amorphous InGaZnO4 (a-InGaZnO4), Ga atom (bonded to 4 O at 1.84 to 1.88 Å), defect-free, quenched sample 2 by HSE06 on r²SCAN geometries (remark: such values missed their lab check; a learned potential made the glass) => C_Q (e²qQ/h) of ⁷¹Ga -15.9 MHz
F interstitial in amorphous Ga-Zn-O (Ga:Zn = 1:2), at a site where it rests at charge -1 as a fluoride ion, with F bonded to Zn at 2.04 Å, Zn at 2.11 Å, Zn at 2.15 Å, Fermi level at the conduction band minimum, against ½F2 by r²SCAN (remark: a learned potential made the glass; not checked against measurements; one site in one model) => E^f (q = -1) -3.46 eV
reaction Rh(cyclo[CH2CH2CHCHCH2CHCHCH])(EtCp)* → Rh(EtCp)* + cyclo[CH2CH2CHCHCH2CHCHCH]* on Rh(111) by RPBE//rev-vdW-DF2 (remark: DFT didn't follow the whole path) => intrinsic activation energy of the surface step, from the adsorbed reactant 1.19 eV
cubic GaP, oxygen atom occupying a phosphorus lattice site, charge +1, no free-carrier scattering, 1e20 defects/cm³, 300 K, relaxation-time approximation by PBEsol (partly with r²SCAN force constants) + T-matrix and Boltzmann transport (remark: the same calculation in r2SCAN missed its lab check on dopants that give free carriers; the defect's scattering is probably a little low; rough, as an atom is too loosely held to be harmonic) => frequency below which phonons contribute 50% of κL 2.3 THz, phonon MFP at 50% thermal conductivity accumulation 91 nm
CoClBr → CoCl + Br (gas phase) by PBE0-D3(BJ)//ωB97X-D3(BJ) (remark: not checked against measurements) => bond dissociation energy at 0 K 3.70 eV
WCl6 adsorbed on amorphous SiO2 with 4.1 OH per nm², coverage 0.69 per nm², intact by HSE06-D3//r²SCAN+rVV10 (remark: the same calculation in r2SCAN+rVV10 missed its lab check; one small patch, and a learned potential made the glass; the surface is metastable, as it has a lower form) => adsorption energy (negative if bound) -1.03 eV
isolated system of one neutral yttrium atom and one neutral tantalum atom, lowest electronic state found, relative to the separate atoms by scalar-relativistic MP2 (remark: not checked against measurements; lacks spin-orbit coupling, which matters here) => interaction energy ΔE_int at 1.1 Å 136.7 eV, interaction energy ΔE_int at 1.2 Å 86.30 eV, interaction energy ΔE_int at 1.3 Å 54.66 eV, interaction energy ΔE_int at 1.4 Å 33.61 eV, interaction energy ΔE_int at 2 Å -0.882 eV
gaseous Cu(C8H15N2)2 (C8H15N2 has SMILES CC[N-]C(C)=CC(C)=NC), from the crystal with space group P-1, 4 formula units per primitive cell by rev-vdW-DF2 => permanent dipole moment 0.14 D, average copper–nitrogen bond length 1.956 Å